## rhombohedral TlLaS₂ [R3̄m]
PBEsol+U results
directional harmonic mean hole mass ⟨1/mh*⟩⁻¹: 0.394 m0

## Rh2O3(II)-type In₂O₃, +3.6% [001]/[010] shear strain
PBEsol results
remark: doubtful: two programs disagree under PBEsol
directional harmonic mean hole mass ⟨1/mh*⟩⁻¹: 2.332 m0